In₂Sb₂Se₃Te₃ (space group C2/m, monoclinic), ultrathin sheet, layer count 2 by r²SCAN+D4+SOC => ionization potential 5.38 eV